Simulation summary

Crystal & Space group & Functional & Remark & Result \\
\hline
TiVC$_2$ & P4/mmm, No. 123 & PET-MAD-S 1.6 (machine-learned potential) & without LO-TO splitting & top zone-centre optical mode 655 1/cm \\
AlGaPSb & P3m1, No. 156 & LDA & - & V/N 24 Å3/atom \\